compound	symmetry	system	functional	calculated bandgap [eV]
Ga1.958Lu0.042O3	C2/m	random alloy	HSE06 hybrid DFT	4.18
CaCoP	No. 129	-	r2SCAN+rVV10	0.00